an AlPt₈(100) slab (space group No. 139) (4.1 Å film) was studied in DFT (PBEsol), where its work function equals 5.29 eV.
Within HISS, a (100) film of Al₃Au₃La (about 9 Å thick (on the ordered crystal's own axes), with Tl for the outermost Al) is found to have a work function of 4.11 eV.
Within vdW-DF3-opt2, a Rh₂O₃(010) slab (space group No. 60) (10.3 Å film) is found to have a work function of 5.79 eV.
Within r²SCAN+D3(BJ)-ATM, an Y₂Mg₃(110) slab (space group No. 123) (10.5 Å film) is found to have a work function of 3.62 eV.
Within DFT (r2SCAN), an Al₂VHf₃C₂(112̄0) slab (space group No. 156) (4.7 Å film) is found to have a work function of 3.57 eV.
Within hybrid DFT (HSE06), a Pd₂Co₃Fe(101̄0) slab (space group No. 164) (6.8 Å film) is found to have a work function of 4.46 eV.
Within DFT (PBEsol), a (110) film of CuPdHf (about 7 Å thick) is found to have a work function of 4.35 eV.
A (0001) film of Co₉Nb₂Ta (about 12 Å thick (on the ordered crystal's own axes), with Ir for the outermost Co) was studied in DFT (r2SCAN), where its work function equals 5.21 eV.
Within DFT (PBEsol), an Al(110) slab (space group No. 139) (10.0 Å film) is found to have a work function of 4.35 eV. In the lab, Al (fcc, Fm-3m) shows a work function of 4.28 eV ((110) face).
a Cu₆Pt(101̄1) slab (space group No. 166) (10.4 Å film) was studied in DFT (r2SCAN), where its work function equals 4.39 eV.
Within optB88-vdW, a Sn₆Fe₄Mg(001) slab (space group No. 121) (9.5 Å film) is found to have a work function of 4.44 eV.
Within optB88-vdW, the (110) surface of Pt5Pd3 (space group P4/mmm) (3.9 Å film) is found to have a work function of 5.78 eV.
The (001) surface of Fe4Pt2Pd3 (space group C2/m) (15.3 Å film) was studied in DFT (PBEsol), where its work function equals 4.47 eV.
a BiSrAs(001) slab (space group No. 63) (8.7 Å film) was studied in SG4 (remark: doubtful: the cells may differ in a second way, such as a distortion that only some of them made, so their differences needn't come from the stated change), where its work function equals 3.33 eV.
A (110) film of NiFeTi₄ (about 8 Å thick, with Cu for the outermost Fe) was studied in vdW-DF3-opt2, where its work function equals 4.33 eV.
Within DFT (PBEsol), a neutral Ti vacancy defect (VTi) in a sheet of TiSnO₃ (30-atom cell) (remark: doubtful) is found to have a work function of 5.25 eV.
A (101) film of Al₃PtRu₂ (about 11 Å thick ({310} on the underlying cubic axes), with Ge for the outermost Al) was studied in DFT (PBEsol), where its work function equals 4.43 eV.
Within DFT (r2SCAN), a Ga₂Ir₃Fe(101) slab (space group No. 123) (11.4 Å film) is found to have a work function of 4.58 eV.
The (101) surface of Rh2Pt3 (space group I4/mmm) (8.1 Å film) was studied in HSE03, where its work function equals 5.01 eV.
Within DFT (PBEsol), the (010) surface of Sc3SiTe2 (space group C2/m) (6.0 Å film) is found to have a work function of 3.79 eV.
Within hybrid DFT (HSE06), a (100) film of InPd₇ (about 8 Å thick, with Mg for the outermost In) is found to have a work function of 4.86 eV.
Within DFT (r2SCAN), a Ti₂La₃N₆(101) slab (space group No. 139) (3.9 Å film) is found to have a work function of 4.19 eV.
Within r²SCAN+D3(BJ), a sheet of Mo₂NbTa₂S₁₀ (space group No. 8) (2 layers) is found to have a work function of 6.06 eV.
Within DFT (PBEsol), a Pd₂MoSi₃(110) slab (space group No. 26) (9.6 Å film) is found to have a work function of 4.75 eV.